Simulation summary

With GGA-PBEsol, we obtain for Hg2SeTe (space group R3m) a frequency of the lowest Γ-point optical mode (negative values denote imaginary frequencies) of 19.62 cm⁻¹.